According to r²SCAN, a substitutional Cd impurity at the Ag site (CdAg) in AgCo (R-3m) (site fraction 1/16) (remark: doubtful: it includes the strain energy of another functional's geometry) has a substitution energy of -0.3 eV.
At the r²SCAN level, CrMoO12W2 (Imm2) (remark: doubtful) shows an electron effective mass of 2.47 m0.
According to r²SCAN, GeSi3Ti3Zr (Pm) (+2.4% biaxial strain in the (001) plane, indexed on the ordered cell) has a near-Fermi-level density of states (DOS, window half-width ≈ 0.4 eV) of 0.430 states/eV per atom.
At the PET-OMAD-S+D3(BJ) (machine-learned potential) level, BrClCu2 (P-4m2) shows an atomic volume of 19 Å3/atom.
At the r2SCAN+D3(BJ) level, a two-dimensional (2D) nanosheet of Ga2SeTe (R3m) (2 ML) (remark: doubtful) shows an ionization potential (IP) of 5.8 eV.
At the PBE level, Br3Cd2Cl3Cs2 (P-6m2) shows an atomic volume of 35 Å3/atom.
According to PBE+D3, I4S3Sb4Se (Pm) has an E_f of -0.6 eV/atom.
At the PBEsol level, LiCa3 (Pm-3m) shows a near-Fermi-level density of states (DOS, window half-width ≈ 0.4 eV) of 1.017 states/eV per atom, a Drude ħω_p (rms average over x, y and z) of 3.449 eV, a direction-averaged ρλ of 16.55 10⁻¹⁶ Ω m² and an alloy formation energy referenced to the Fm-3m phases of calcium and lithium of 56.50 meV atom⁻¹.
According to PW91, CdSiO3 (C2/m) (remark: doubtful: it includes the strain energy of another functional's geometry) has an E_f of -1.8 eV/atom. As measured, CdSiO3 (phase not stated) has a formation enthalpy of -1189 kJ/mol (298 K).
At the r²SCAN level, Co2NiSi6 (P-3m1) shows an a-axis lattice constant of 3.760 Å, a c-axis length of 9.263 Å, a mass density of 5.052 g cm⁻³, an average nearest-neighbor distance of 2.284 Å and a minimum nearest-neighbour distance of 2.264 Å.
According to PET-OMat-S (machine-learned potential), a substitutional Sb impurity at the Zn site (SbZn) (site 1 of 4) in CdSSe4Zn4 (Cm) (site fraction 1/12) has a substitution energy of 2.3 eV.
According to mBJ, thallium indium disulfide (I222) has an electron effective mass of 0.50 m0.
According to r²SCAN, a sheet of Al3GaTeSeS2 (remark: doubtful) has an electron affinity χ of 3.6 eV.
According to optB88-vdW, a neutral O vacancy (VO) (next to 2 Sb) in NbO5Sb (Cc) (28-atom simulation cell, with respect to the elemental phases) (remark: doubtful: it includes the strain energy of another functional's geometry) has a formation energy E_f of 2.3 eV.
At the PET-OMAD-S (machine-learned potential) level, PS3Sn (R-3) (remark: doubtful: it includes the strain energy of another functional's geometry) shows an E_f of -0.3 eV/atom.
According to SevenNet-0+D3(BJ) (machine-learned potential), a substitutional Te impurity at the P site (TeP) in Al2AsB2N2P (P-6m2) (site fraction 1/4) has a substitution energy of 2.3 eV.
According to PBE0@PBE, the (110) face of tantalum pentoxide (Cmmm) (7.3-Å-thick slab) has an ionization potential (IP) of 8.2 eV.
According to PBEsol, InAl3Ga2N6 (P1) has an atomic volume of 12 Å3/atom.
According to HSEsol, a neutral O vacancy (VO) (site 4 of 6) in Cd2GeLi4O8Si (Pm) (simulation box of 32 atoms) has a calculated widest band gap in the vicinity of the Fermi level of 3.621 eV and a calculated energy separation between the highest filled and lowest empty states of 3.621 eV.
At the LDA level, the (101) face of AlKTe2 (I4/mcm) (10.7-Å-thick slab) (remark: doubtful: it includes the strain energy of another functional's geometry) shows a surface energy per unit area of 0.5 J m⁻².
At the PBEsol level, a substitutional Hg impurity at the Al site (HgAl) in Al2LaO6Y (Imm2) (site fraction 1/8) shows a net spin magnetization integrated over the cell of 1 μ_B and a highest spin magnetic moment among all atomic sites of 0.203 μ_B.
According to PBE+D3(BJ), a substitutional Sn impurity at the Al site (SnAl) (5-fold site) in AgAl3La (I4mm) (site fraction 1/27) (remark: doubtful: it includes the strain energy of another functional's geometry) has a substitution energy of 0.0 eV.
According to r²SCAN, a substitutional N atom (NC) (site 1 of 2) in 2H graphite (carbon) (6.25% N-doped) has a calculated energy separation between the highest filled and lowest empty states of 0.000 eV.
According to MS2, a substitutional Au impurity at the Pt site (AuPt) in PdPtSi (I-4m2) (site fraction 1/8) has a near-Fermi-level density of states (DOS, window half-width ≈ 0.4 eV) of 0.424 states/eV per atom.